Calculated properties

* the reaction cyclo[C(CH2CH3)(SiH3)CHCHCHCH]* → (EtCp)* + SiH3* on Co/Si-terminated CoSi2(110): rev-vdW-DF2 (remark: a lower path, on which other bonds change too, may exist; it probably has a faster way to split) stretched C-Si bond length in the TS geometry (bond breaking) 2.93 Å, ν‡ (magnitude of the imaginary frequency, fixed slab) 379 cm^-1, net Bader charge of the adsorbate at the transition state -2.19 e, ΔE_ZPE‡ for the forward reaction -0.12 eV